{"formula": "Sr2NiPd3Sb4", "sg": "#115", "xc": "r2SCAN", "volume [Å³/atom]": 22.9}